Calculated properties

| formula | symmetry | system | functional | remark | result |
|---|---|---|---|---|---|
| TiBiSe2 | P-6m2 | (11-20) surface, 7.0 Å film | GGA-PBEsol | - | density of electronic states g(E) within roughly 0.2 eV on either side of the Fermi level 0.429 states/eV per atom; largest local spin magnetic moment μ_spin 0.000 μ_B |
| TaV5W6 | - | (001) surface slab, ~13 Å slab cut parallel to the {110} planes of the cubic parent structure | HISS | - | density of electronic states g(E) within roughly 0.2 eV on either side of the Fermi level 0.672 states/eV per atom |
| Sr2CaZn9 (100) | C2/m, no. 12 | 13.5-Å-thick slab | HISS | - | density of electronic states g(E) within roughly 0.2 eV on either side of the Fermi level 0.400 states/eV per atom |
| La2AsSb (110) | P4/mmm, no. 123 | 15.7-Å-thick slab | r²SCAN | - | density of electronic states g(E) within roughly 0.2 eV on either side of the Fermi level 0.058 states/eV per atom |
| Cu3Al5 (100) | C2/m, no. 12 | 4.6-Å-thick slab | MS-PBEl | doubtful | density of electronic states g(E) within roughly 0.2 eV on either side of the Fermi level 0.340 states/eV per atom |
| HfMo2N3 (10-10) | P6_322, no. 182 | 13.0-Å-thick slab | r²SCAN+SOC | - | density of electronic states g(E) within roughly 0.2 eV on either side of the Fermi level 0.348 states/eV per atom |
| LaPd4In2 (101) | I4/mmm, no. 139 | 13.1-Å-thick slab | r²SCAN | - | density of electronic states g(E) within roughly 0.2 eV on either side of the Fermi level 0.451 states/eV per atom |
| YbZnPb (10-10) | P6_3mc, no. 186 | 16.3-Å-thick slab | GGA-PBEsol | - | density of electronic states g(E) within roughly 0.2 eV on either side of the Fermi level 2.766 states/eV per atom |
| Ni2Sn3 | - | (0001) surface slab, about 12 Å thick, with germanium in place of the outermost tin | HSE12s | doubtful | density of electronic states g(E) within roughly 0.2 eV on either side of the Fermi level 0.401 states/eV per atom |
| Zr3O | - | (11-20) surface slab, about 11 Å thick, with tin in place of the outermost zirconium | GGA-PBEsol | - | density of electronic states g(E) within roughly 0.2 eV on either side of the Fermi level 0.581 states/eV per atom |
| TiCo3 | - | (0001) film, about 8 Å thick | r²SCAN | doubtful | density of electronic states g(E) within roughly 0.2 eV on either side of the Fermi level 0.973 states/eV per atom; DOS spin polarization near EF -71.68 %; largest local spin magnetic moment μ_spin 1.629 μ_B |
| PdZrSb2 | - | (100) surface slab, about 8 Å thick, orientation given in the ordered crystal's axes, with bismuth in place of the outermost antimony | GGA-PBEsol | doubtful | density of electronic states g(E) within roughly 0.2 eV on either side of the Fermi level 0.684 states/eV per atom |
| Si2Te3 | P-31m | - | LDA | - | density of electronic states g(E) within roughly 0.2 eV on either side of the Fermi level 0.370 states/eV per atom |
| Ti3RuZn2 (110) | P4/mmm, no. 123 | 10.9-Å-thick slab | GGA-PBEsol | - | density of electronic states g(E) within roughly 0.2 eV on either side of the Fermi level 0.866 states/eV per atom |
| MnAu3 | - | (100) surface slab, about 8 Å thick, with copper in place of the outermost gold | HSE | - | density of electronic states g(E) within roughly 0.2 eV on either side of the Fermi level 0.311 states/eV per atom; DOS spin polarization near EF -19.73 %; largest local spin magnetic moment μ_spin 4.565 μ_B |
| Y3RuAl3Sn2 (10-10) | P-62m, no. 189 | 6.2-Å-thick slab | HSE | - | density of electronic states g(E) within roughly 0.2 eV on either side of the Fermi level 0.587 states/eV per atom |
| NbAu (100) | Cmme, no. 67 | 5.4-Å-thick slab | MS-PBEl | - | density of electronic states g(E) within roughly 0.2 eV on either side of the Fermi level 0.739 states/eV per atom |
| Sb3Se4 | R-3m, no. 166 | - | rVV10 | - | density of electronic states g(E) within roughly 0.2 eV on either side of the Fermi level 0.475 states/eV per atom |
| Ta3W2C5 (010) | Immm, no. 71 | 4.4-Å-thick slab | r²SCAN | - | density of electronic states g(E) within roughly 0.2 eV on either side of the Fermi level 0.454 states/eV per atom |
| Mg3Pd3Ga2 (001) | Cmcm, no. 63 | 19.6-Å-thick slab | GGA-PBEsol | - | density of electronic states g(E) within roughly 0.2 eV on either side of the Fermi level 0.337 states/eV per atom |
| ScZr2Ni2 | P4/mbm, no. 127 | - | HSE12s | - | density of electronic states g(E) within roughly 0.2 eV on either side of the Fermi level 0.811 states/eV per atom |
| Pt4PdZn5 (110) | P4/mmm, no. 123 | 8.0-Å-thick slab | GGA-PBEsol | doubtful | density of electronic states g(E) within roughly 0.2 eV on either side of the Fermi level 0.420 states/eV per atom |
| Nb2O3 (001) | C2/c, no. 15 | 9.2-Å-thick slab | HSE | - | density of electronic states g(E) within roughly 0.2 eV on either side of the Fermi level 0.439 states/eV per atom |
| Cu2Zn3 (100) | Fdd2, no. 43 | 4.3-Å-thick slab | HSE | doubtful | density of electronic states g(E) within roughly 0.2 eV on either side of the Fermi level 0.256 states/eV per atom |
| TiPt2Cu (100) | I4/mmm, no. 139 | 5.8-Å-thick slab | LDA | - | density of electronic states g(E) within roughly 0.2 eV on either side of the Fermi level 1.264 states/eV per atom |
| Ti3AuAl2 (100) | Cmmm, no. 65 | 5.8-Å-thick slab | HSE | - | density of electronic states g(E) within roughly 0.2 eV on either side of the Fermi level 0.619 states/eV per atom |
| Sc3Ru2Al (110) | P4/mmm, no. 123 | 9.1-Å-thick slab | optB88-vdW | doubtful | density of electronic states g(E) within roughly 0.2 eV on either side of the Fermi level 0.762 states/eV per atom |
| SrPdAuAs2 (100) | P4/nmm, no. 129 | 4.5-Å-thick slab | GGA-PBEsol | doubtful | density of electronic states g(E) within roughly 0.2 eV on either side of the Fermi level 0.370 states/eV per atom |
| Hf4SnGe (101) | P4/mcc, no. 124 | 8.4-Å-thick slab | GGA-PBEsol | - | density of electronic states g(E) within roughly 0.2 eV on either side of the Fermi level 0.755 states/eV per atom |
| Sc2NiGa (110) | P4/mmm, no. 123 | 4.5-Å-thick slab | r²SCAN | - | density of electronic states g(E) within roughly 0.2 eV on either side of the Fermi level 1.205 states/eV per atom |
| BaRh2GeP | - | (100) surface slab, about 8 Å thick, with ruthenium in place of the outermost rhodium | GGA-PBEsol | - | density of electronic states g(E) within roughly 0.2 eV on either side of the Fermi level 0.544 states/eV per atom |
| Ta2VFe3 (10-10) | P6_3/mmc, no. 194 | 8.4-Å-thick slab | r²SCAN | doubtful | density of electronic states g(E) within roughly 0.2 eV on either side of the Fermi level 0.964 states/eV per atom; DOS spin polarization near EF -0.21 %; largest local spin magnetic moment μ_spin 2.622 μ_B |